{"formula": "Mo4SSe3Te4", "sg": "Pm", "xc": "rev-vdW-DF2", "direction-averaged hole mass mh (harmonic mean) [m0]": 1.161}